GFN1-xTB (tight binding) run on GeC [P3m1, #156], biaxial ε∥ = -4.5%, (0001) plane finished: hole mass (harmonic mean over directions) = 0.655 m_e, energy relative to the unstrained cell = 66.26 meV/atom, mean in-plane stress, positive in tension = -20.41 GPa
DFT-LDA run on ordered ReSSe0.75Te0.25 [P3m1, #156] finished: density of states within about 0.4 eV of the Fermi level = 0.785 states/eV per atom, largest spin moment on one atom = 0.001 μB
DFT (PBEsol) run on In2O3 [C2/m], +1% biaxial strain in the (100) plane (remark: doubtful) finished: hole mass (harmonic mean over directions) = 2.501 m_e
revPBE run on ScPb2NbO6 [P4/mmm] (remark: doubtful) finished: mean electron effective mass = 0.44 electron masses
DFT (PBEsol) run on Zn8S5Se3 [P3m1], +3% biaxial strain in the (0001) plane, other dimensions held finished: mean distance to the nearest neighbour = 2.381 Å, shortest distance from S to its first shell of neighbours = 2.343 Å, longest distance from S to its first shell of neighbours = 2.404 Å
DFT (PBE) run on L12 Pt3Sn [Pm-3m], -1.5% biaxial strain in the (110) plane finished: density of states within about 0.2 eV of the Fermi level = 0.293 states/eV per atom, mean Fermi velocity = 3.143 10⁵ m/s
DFT (PBEsol) run on Hf3VN4 [R-3m, #166], at p = 1.5 GPa finished: theoretical band gap = 0.00 eV
DFT (PBEsol) run on ordered GaTe0.25Se0.25S0.5 [Cm, #8] finished: volume = 22.3 Å³ per atom